Simulation summary

We ran rSCAN on the iron oxide Fe₂O₃ (R3̄c) and found that its density of states within about 0.4 eV of the Fermi level is 0.366 states/eV per atom, its spin polarisation near the Fermi level is -96.63 % and its largest spin moment on one atom is 0.956 μB. Experimentally, Fe2O3 (hematite, R-3c) has an ordered moment of 4.9 μB (for Fe, bulk).